Simulation summary

As measured, unstrained Ti3C2Ge (MAX phase, P63/mmc) has a band gap of 0 eV (a metal, no gap). At the r²SCAN level, 312 MAX phase Ti3C2Ge (-2% uniaxial strain along [1-100]) shows a calculated bandgap energy of 0.00 eV.